Calculations on Ga4GeSiTe2 in P-42c with the Wannier-Mott model (on r2SCAN's masses and permittivity) yield an a_exc (Wannier-Mott) of 57.1 Å and an E_b (Wannier-Mott) of 0.010 eV.

With r²SCAN, we obtain for NiAs-type platinum monobismuthide a width of the energy window where the principal components of Re ε differ in sign of 0.00 eV, a chroma C* of 8, a CIELAB L* of 86, a color coordinate a* of 0.00, a CIELAB b* of 8 and a minimum plasma frequency over polarization directions of 6.55 eV.

Calculations on CdSe2O5 in C2/c with r²SCAN yield a net magnetic moment μ of 0.0 μB/atom.

With r2SCAN+rVV10, we obtain for LuZnAlC2 in P3m1 a formation energy per atom of -0.3 eV atom⁻¹.

With r2SCAN+rVV10, we obtain for K6NaAuSe3 in P63mc a V/N of 32 Å³/atom.

Calculations on K2Al2Sb2O7 in P-3m1 with a calculation of effective masses (r2SCAN on HSE06's structure, without spin-orbit coupling) yield a m_h* along the lightest direction of 1.58 mₑ, an effective hole mass m_h* along the direction of largest mass of 7.88 mₑ, a separation ΔE between the top valence band and the next lower band at the hole band edge of 0.45 eV, a minimum energy separation to the next conduction band for states near the CBM of 1.30 eV and a minimum VB1–VB2 splitting over states near the VBM of 0.23 eV.

As measured, As2O3 (monoclinic, P21/c) has a band gap of 4.0 eV. Calculations on arsenious oxide in Pc with HSE06 yield a calculated min. direct gap of 5.03 eV.

Calculations on Heusler LiRhGa2 with r²SCAN yield a flat-surface solar absorptance of 31 %, a quasi-static Q_LSPR (−ε_1/ε_2) at 633 nm of 0.60, a reflectivity at 633 nm of 50 %, a visible light transmittance of a film 10 nm thick of 46 %, a reflectance contrast between polarisations at 633 nm of 0 points and a median-to-maximum ratio of the plasma frequencies along the three principal axes of 1.